crystal  space group  case  method  result
In3AlN4  Pm  -  r2SCAN+D4  calculated band gap 0.7 eV
BaCaF4  P4/mmm  +2% biaxial strain in the (001) plane  DFT (PBE)  mean electron mass 0.59 m_e
Ag2InGaS4  Ama2  -  DFT (PBE)  density 4.587 g/cm³; mean distance to the nearest neighbour 2.392 Å; lattice constant a 8.116 Å; lattice constant b 8.225 Å; lattice constant c 11.46 Å; mean distance from the S site to its 4 nearest neighbours 2.499 Å
cubic PbZrO3  Pm-3m  -  AM05  calculated smallest direct gap 2.389 eV